Computed values

Crystal & System & Method & Remark & Energy relative to the wurtzite film [meV per formula unit] \\
\hline
planar-constrained hexagonal h-GaN with 33.3% of the cations replaced by Lu & εxx = εyy = -3% referred to the wurtzite phase's (0001) plane, one SQS realization, Ga₃₂Lu₁₆N₄₈ & DFT-r2SCAN & not checked against measurements & 449.1 \\
AlN in the layered hexagonal phase constrained flat, with anion-site O at 6.25% and compensating cation vacancies at 2.08% of cation sites & clamped to the wurtzite phase's (0001) plane at -3% biaxial strain, Al47N45O3 cell & DFT-PBEsol & not checked against measurements & 610.9 \\
layered hexagonal (held flat) GaN with Zn on 16.7% of the cation sites and Ti on 16.7% of the cation sites & clamped to the wurtzite phase's (0001) plane at +2% biaxial strain, one quasi-random Ga32Zn8Ti8N48 cell & DFT-PBEsol & not checked against measurements & 292.4 \\